compound	symmetry	method	result
Na2Li(NH2)3	P42/m	r2SCAN + spin-orbit coupling	spin-splitting energy ΔE (VB) 0.00 meV; coefficient α of the SOC-induced valence-band spin splitting 0.00 eV Å; conduction-band spin splitting 0.00 meV; coefficient α of the linear-in-k spin splitting in the conduction band 0.00 eV Å
Li3CuU2Se6	P-1	r2SCAN	formation energy from the elements -1.3 eV/atom